| Compound | Case | Functional | Remark | Result |
|---|---|---|---|---|
| bixbyite In2O3 | Te atom occupying an O lattice site, M_tot = 0 μ_B at q = +6, M_tot = 1 μ_B at q = +5, metastable state at q = +6 | hybrid DFT (HSE06) | it has rearranged away from the named sites; a lower state was found; one charge is never the lowest (negative U); an unsure charge correction | mass-weighted displacement ΔQ between the charge states (+6/+5) 7.30 amu^½ Å; largest displacement of an atom between the charge states (+6/+5) 0.65 Å |
| amorphous indium gallium oxide with an atomic In:Ga ratio of 1:5 | Ga atom (bonded to 4 O; to 5 O without the defect; 3.70 Å from the defect) at an O vacancy (charge 0; the missing O was bonded to 1 In and 2 Ga; nearest metals Ga at 1.3 Å, Ga at 1.4 Å, In at 2.6 Å, Ga at 3.3 Å and In at 3.7 Å) | HSE06 on r²SCAN geometries | such values missed their lab check; a learned potential made the glass; the sign means little, as η is near 1 | quadrupole coupling C_Q of ⁷¹Ga -16.8 MHz |